Zn5Al3 in R-3m by r2SCAN meta-GGA -> nearest neighbours (Zn–Al) 2.72 Å, nearest neighbours (Zn–Zn) 2.72 Å